[r²SCAN] amorphous In-Ga-Zn oxide (In:Ga:Zn = 2:3:1), In atom (bonded to 5 O; 3.70 Å from the defect) at interstitial H (charge +1; as a hydroxyl; nearest metals Ga at 2.4 Å, Ga at 2.5 Å, Ga at 2.8 Å, Ga at 2.8 Å and In at 3.2 Å) (remark: not checked against measurements; a learned potential made the glass; without the cell's charged background, about 0.2 eV higher per unit of positive charge; with the core hole its sign may differ): initial-state In 1s binding-energy shift (relative to its element's mean in the defect-free film) = 0.28 eV, initial-state In 1s binding-energy shift (relative to the same atom without the defect) = 0.11 eV
[r²SCAN] low-density amorphous InGaZnO4 (5.24 g/cm³), In atom (bonded to 6 O; to 5 O without the defect; 2.53 Å from the defect) at interstitial H (charge -1; as a hydroxyl; nearest metals In at 2.4 Å, In at 2.5 Å, Zn at 2.6 Å, Zn at 2.8 Å and Ga at 3.1 Å) (remark: not checked against measurements; a learned potential made the glass; metals trap two of the electrons, and in HSE06 such forms are almost never as stable as charge +1; includes a lasting rearrangement of the glass; without the cell's charged background, about 0.2 eV higher per unit of positive charge; with the core hole its sign may differ): initial-state In 1s binding-energy shift (relative to its element's mean in the defect-free film) = -0.13 eV, initial-state In 1s binding-energy shift (relative to the same atom without the defect) = -0.20 eV
[r²SCAN] In-Ga-Zn oxide (amorphous, 1:1:2 metal atomic ratio), In atom (bonded to 5 O; 2.55 Å from the defect) at an O vacancy (charge +2; the missing O was bonded to 2 In and 2 Zn; nearest metals Zn at 1.7 Å, In at 2.6 Å, Ga at 3.0 Å, Zn at 3.1 Å and Zn at 3.2 Å) (remark: not checked against measurements; a learned potential made the glass; includes a lasting rearrangement of the glass; without the cell's charged background, about 0.2 eV higher per unit of positive charge; with the core hole its sign may differ): initial-state In 1s binding-energy shift (relative to its element's mean in the defect-free film) = 0.72 eV, initial-state In 1s binding-energy shift (relative to the same atom without the defect) = 0.91 eV
[r²SCAN] In-Ga-Zn oxide (amorphous, 2:1:1 metal atomic ratio), In atom (bonded to 6 O; 3.91 Å from the defect) at interstitial H (charge -1; as H on metal; nearest metals In at 1.8 Å, In at 1.9 Å, Ga at 2.8 Å, In at 3.4 Å and Ga at 3.5 Å) (remark: not checked against measurements; a learned potential made the glass; usually not the lowest form at this charge; without the cell's charged background, about 0.2 eV higher per unit of positive charge; with the core hole its sign may differ): initial-state In 1s binding-energy shift (relative to its element's mean in the defect-free film) = -0.41 eV, initial-state In 1s binding-energy shift (relative to the same atom without the defect) = 0.01 eV
[r²SCAN] In-Ga-Zn oxide (amorphous, 2:2:1 metal atomic ratio), In atom (bonded to 6 O; 2.87 Å from the defect) at interstitial H (charge -1; as a hydroxyl; nearest metals Ga at 2.3 Å, In at 2.5 Å, In at 2.7 Å, In at 2.9 Å and Zn at 3.2 Å) (remark: not checked against measurements; a learned potential made the glass; metals trap two of the electrons, and in HSE06 such forms are almost never as stable as charge +1; without the cell's charged background, about 0.2 eV higher per unit of positive charge; with the core hole its sign may differ): initial-state In 1s binding-energy shift (relative to its element's mean in the defect-free film) = -0.37 eV, initial-state In 1s binding-energy shift (relative to the same atom without the defect) = -0.56 eV
[r²SCAN] a-InZnO (In:Zn = 1:1), In atom (bonded to 6 O; 2.60 Å from the defect) at interstitial H (charge +1; as a hydroxyl; nearest metals Zn at 2.4 Å, Zn at 2.6 Å, In at 2.6 Å, In at 2.8 Å and In at 3.0 Å) (remark: not checked against measurements; a learned potential made the glass; without the cell's charged background, about 0.2 eV higher per unit of positive charge; with the core hole its sign may differ): initial-state In 1s binding-energy shift (relative to its element's mean in the defect-free film) = 0.12 eV, initial-state In 1s binding-energy shift (relative to the same atom without the defect) = 0.07 eV
[r²SCAN] amorphous-phase In2O3, In atom (bonded to 5 O; to 6 O without the defect; 2.65 Å from the defect) at an O vacancy holding one H (charge +1; as H on metal; the missing O was bonded to 3 In; nearest metals In at 2.3 Å, In at 2.7 Å, In at 2.8 Å, In at 2.8 Å and In at 3.6 Å) (remark: not checked against measurements; a learned potential made the glass; without the cell's charged background, about 0.2 eV higher per unit of positive charge; with the core hole its sign may differ): initial-state In 1s binding-energy shift (relative to its element's mean in the defect-free film) = 0.03 eV, initial-state In 1s binding-energy shift (relative to the same atom without the defect) = 0.28 eV
[r²SCAN] amorphous In-Ga-Zn oxide (In:Ga:Zn = 3:2:1), In atom (neighbours O at 2.14, 2.14, 2.19, 2.20 and 2.31 Å; H at 1.86 Å; nearest metal Ga at 3.01 Å; 1.86 Å from the defect) at an O vacancy holding one H (charge +1; as H on metal; the missing O was bonded to 3 In and 1 Ga; nearest metals Ga at 2.1 Å, In at 2.2 Å, In at 2.3 Å, In at 2.6 Å and Zn at 3.6 Å) (remark: not checked against measurements; a learned potential made the glass; without the cell's charged background, about 0.2 eV higher per unit of positive charge; with the core hole its sign may differ): initial-state In 1s binding-energy shift (relative to its element's mean in the defect-free film) = 0.05 eV, initial-state In 1s binding-energy shift (relative to the same atom without the defect) = 0.14 eV
[r²SCAN] In-Ga-Zn oxide (amorphous, 1:1:4 metal atomic ratio), In atom (bonded to 6 O; to 5 O without the defect; 1.85 Å from the defect) at an O vacancy (charge +2; the missing O was bonded to 2 In, 1 Ga and 1 Zn; nearest metals In at 1.9 Å, Zn at 2.0 Å, Ga at 2.4 Å, In at 2.6 Å and Zn at 3.2 Å) (remark: not checked against measurements; a learned potential made the glass; without the cell's charged background, about 0.2 eV higher per unit of positive charge; with the core hole its sign may differ): initial-state In 1s binding-energy shift (relative to its element's mean in the defect-free film) = 0.27 eV, initial-state In 1s binding-energy shift (relative to the same atom without the defect) = 0.28 eV
[r²SCAN] In-Ga-Zn oxide (amorphous, 5:1:3 metal atomic ratio), In atom (bonded to 6 O; 2.74 Å from the defect) at interstitial H (charge -1; as a hydroxyl; nearest metals Zn at 2.3 Å, Zn at 2.6 Å, Zn at 2.6 Å, In at 2.7 Å and Ga at 3.0 Å) (remark: not checked against measurements; a learned potential made the glass; it may ionize in a larger cell; metals trap two of the electrons, and in HSE06 such forms are almost never as stable as charge +1; without the cell's charged background, about 0.2 eV higher per unit of positive charge; with the core hole its sign may differ): initial-state In 1s binding-energy shift (relative to its element's mean in the defect-free film) = 0.13 eV, initial-state In 1s binding-energy shift (relative to the same atom without the defect) = 0.03 eV
[r²SCAN] In-Ga-Zn oxide (amorphous, 4:1:1 metal atomic ratio), In atom (bonded to 4 O and 1 H; to 5 O without the defect; 2.16 Å from the defect) at an O vacancy holding two H (charge +2; as one H on metal and a hydroxyl; the missing O was bonded to 4 In; nearest metals In at 2.1 Å, In at 2.2 Å, In at 2.3 Å, In at 2.7 Å and In at 3.6 Å) (remark: not checked against measurements; a learned potential made the glass; includes a lasting rearrangement of the glass; without the cell's charged background, about 0.2 eV higher per unit of positive charge; with the core hole its sign may differ): initial-state In 1s binding-energy shift (relative to its element's mean in the defect-free film) = 0.36 eV, initial-state In 1s binding-energy shift (relative to the same atom without the defect) = 0.30 eV
[r²SCAN] In-Ga-Zn oxide (amorphous, 4:2:3 metal atomic ratio), In atom (bonded to 5 O; 3.92 Å from the defect) at an O vacancy holding one H (charge -1; as H on metal; the missing O was bonded to 1 In, 1 Ga and 1 Zn; nearest metals Ga at 1.4 Å, In at 1.8 Å, Zn at 2.2 Å, In at 3.2 Å and Zn at 3.3 Å) (remark: not checked against measurements; a learned potential made the glass; it may ionize in a larger cell; metals trap two of the electrons, and in HSE06 such forms are almost never as stable as charge +1; without the cell's charged background, about 0.2 eV higher per unit of positive charge; with the core hole its sign may differ): initial-state In 1s binding-energy shift (relative to its element's mean in the defect-free film) = -0.09 eV, initial-state In 1s binding-energy shift (relative to the same atom without the defect) = 0.03 eV
[r²SCAN] In-Ga-Zn oxide (amorphous, 1:2:1 metal atomic ratio), In atom (bonded to 5 O; to 6 O without the defect; 3.71 Å from the defect) at an O vacancy holding one H (charge +1; as H on metal; the missing O was bonded to 3 In and 1 Ga; nearest metals In at 1.9 Å, In at 2.5 Å, In at 2.6 Å, Ga at 2.7 Å and Zn at 3.0 Å) (remark: not checked against measurements; a learned potential made the glass; includes a lasting rearrangement of the glass; without the cell's charged background, about 0.2 eV higher per unit of positive charge; with the core hole its sign may differ): initial-state In 1s binding-energy shift (relative to its element's mean in the defect-free film) = 0.19 eV, initial-state In 1s binding-energy shift (relative to the same atom without the defect) = -0.10 eV
[r²SCAN] amorphous In-Ga-Zn oxide (In:Ga:Zn = 3:1:1), In atom (bonded to 5 O; 3.61 Å from the defect) at an O vacancy holding one H (charge +1; as H on metal; the missing O was bonded to 1 In and 3 Zn; nearest metals Zn at 2.0 Å, Zn at 2.1 Å, Zn at 2.4 Å, In at 2.5 Å and In at 3.0 Å) (remark: not checked against measurements; a learned potential made the glass; without the cell's charged background, about 0.2 eV higher per unit of positive charge; with the core hole its sign may differ): initial-state In 1s binding-energy shift (relative to its element's mean in the defect-free film) = 0.30 eV, initial-state In 1s binding-energy shift (relative to the same atom without the defect) = 0.34 eV
[r²SCAN] a-InGaO (In:Ga = 1:1), In atom (bonded to 5 O; to 6 O without the defect; 2.55 Å from the defect) at an O vacancy (charge 0; the missing O was bonded to 4 In; nearest metals In at 1.7 Å, In at 2.1 Å, In at 2.5 Å, In at 2.6 Å and Ga at 3.8 Å) (remark: not checked against measurements; a learned potential made the glass; includes a lasting rearrangement of the glass; with the core hole its sign may differ): initial-state In 1s binding-energy shift (relative to its element's mean in the defect-free film) = -0.29 eV, initial-state In 1s binding-energy shift (relative to the same atom without the defect) = 0.03 eV
[r²SCAN] In-Ga-Zn oxide (amorphous, 10:1:1 metal atomic ratio), In atom (bonded to 6 O; to 5 O without the defect; 3.55 Å from the defect) at interstitial H (charge -1; as a hydroxyl; nearest metals In at 2.6 Å, Zn at 2.6 Å, In at 2.7 Å, In at 2.8 Å and Zn at 2.9 Å) (remark: not checked against measurements; a learned potential made the glass; it may ionize in a larger cell; metals trap two of the electrons, and in HSE06 such forms are almost never as stable as charge +1; without the cell's charged background, about 0.2 eV higher per unit of positive charge; with the core hole its sign may differ): initial-state In 1s binding-energy shift (relative to its element's mean in the defect-free film) = 0.41 eV, initial-state In 1s binding-energy shift (relative to the same atom without the defect) = 0.03 eV
[r²SCAN] a-InGaO (In:Ga = 1:2), In atom (bonded to 5 O; 3.86 Å from the defect) at an O vacancy holding two H (charge +2; as one H on metal and a hydroxyl; the missing O was bonded to 4 Ga; nearest metals Ga at 1.8 Å, Ga at 2.0 Å, Ga at 2.2 Å, Ga at 2.2 Å and Ga at 3.3 Å) (remark: not checked against measurements; a learned potential made the glass; without the cell's charged background, about 0.2 eV higher per unit of positive charge; with the core hole its sign may differ): initial-state In 1s binding-energy shift (relative to its element's mean in the defect-free film) = -0.10 eV, initial-state In 1s binding-energy shift (relative to the same atom without the defect) = -0.06 eV
[r²SCAN] a-InZnO (In:Zn = 2:1), In atom (bonded to 5 O; 3.69 Å from the defect) at interstitial H (charge -1; as H on metal; nearest metals Zn at 1.6 Å, In at 2.1 Å, In at 3.1 Å, In at 3.6 Å and Zn at 3.6 Å) (remark: not checked against measurements; a learned potential made the glass; usually not the lowest form at this charge; without the cell's charged background, about 0.2 eV higher per unit of positive charge; with the core hole its sign may differ): initial-state In 1s binding-energy shift (relative to its element's mean in the defect-free film) = 0.12 eV, initial-state In 1s binding-energy shift (relative to the same atom without the defect) = -0.19 eV
[r²SCAN] a-InGaO (In:Ga = 2:1), In atom (bonded to 6 O; 3.75 Å from the defect) at an O vacancy holding two H (charge 0; as two H on metals; the missing O was bonded to 3 In and 1 Ga; nearest metals Ga at 1.9 Å, In at 2.2 Å, In at 2.3 Å, In at 2.5 Å and In at 3.4 Å) (remark: not checked against measurements; a learned potential made the glass; with the core hole its sign may differ): initial-state In 1s binding-energy shift (relative to its element's mean in the defect-free film) = -0.01 eV, initial-state In 1s binding-energy shift (relative to the same atom without the defect) = 0.04 eV
[r²SCAN] In-Ga-Zn oxide (amorphous, 3:1:2 metal atomic ratio), In atom (bonded to 6 O; 3.43 Å from the defect) at interstitial H (charge -1; as H on metal; nearest metals Ga at 1.8 Å, In at 1.8 Å, Zn at 2.9 Å, In at 3.0 Å and In at 3.3 Å) (remark: not checked against measurements; a learned potential made the glass; usually not the lowest form at this charge; without the cell's charged background, about 0.2 eV higher per unit of positive charge; with the core hole its sign may differ): initial-state In 1s binding-energy shift (relative to its element's mean in the defect-free film) = -0.38 eV, initial-state In 1s binding-energy shift (relative to the same atom without the defect) = -0.32 eV
[r²SCAN] In-Ga-Zn oxide (amorphous, 5:1:6 metal atomic ratio), In atom (bonded to 6 O; 3.99 Å from the defect) at interstitial H (charge -1; as a hydroxyl; nearest metals Zn at 2.1 Å, In at 2.4 Å, Zn at 2.5 Å, Zn at 2.6 Å and Zn at 2.9 Å) (remark: not checked against measurements; a learned potential made the glass; the structure isn't a minimum in HSE06; it may ionize in a larger cell; metals trap two of the electrons, and in HSE06 such forms are almost never as stable as charge +1; includes a lasting rearrangement of the glass; without the cell's charged background, about 0.2 eV higher per unit of positive charge; with the core hole its sign may differ): initial-state In 1s binding-energy shift (relative to its element's mean in the defect-free film) = -0.36 eV, initial-state In 1s binding-energy shift (relative to the same atom without the defect) = 0.04 eV
[r²SCAN] amorphous In-Ga oxide (In:Ga = 3:1), In atom (with a share of the trapped electrons; neighbours O at 2.12, 2.14, 2.16 and 2.27 Å; nearest metal In at 2.86 Å; 4.28 Å from the defect) at interstitial H (charge -1; as a hydroxyl; nearest metals Ga at 2.4 Å, Ga at 2.5 Å, In at 2.7 Å, Ga at 2.8 Å and In at 3.0 Å) (remark: not checked against measurements; a learned potential made the glass; it may ionize in a larger cell; metals trap two of the electrons, and in HSE06 such forms are almost never as stable as charge +1; includes a lasting rearrangement of the glass; without the cell's charged background, about 0.2 eV higher per unit of positive charge; with the core hole its sign may differ): initial-state In 1s binding-energy shift (relative to its element's mean in the defect-free film) = 0.43 eV, initial-state In 1s binding-energy shift (relative to the same atom without the defect) = 0.42 eV
[r²SCAN] In-Ga-Zn oxide (amorphous, 1:3:2 metal atomic ratio), In atom (bonded to 5 O and 1 H; to 5 O without the defect; 2.23 Å from the defect) at an O vacancy holding two H (charge +2; as one H on metal and a hydroxyl; the missing O was bonded to 2 In and 1 Ga; nearest metals Ga at 1.9 Å, In at 2.1 Å, In at 2.2 Å, Ga at 3.2 Å and Ga at 3.2 Å) (remark: not checked against measurements; a learned potential made the glass; without the cell's charged background, about 0.2 eV higher per unit of positive charge; with the core hole its sign may differ): initial-state In 1s binding-energy shift (relative to its element's mean in the defect-free film) = 0.68 eV, initial-state In 1s binding-energy shift (relative to the same atom without the defect) = 0.76 eV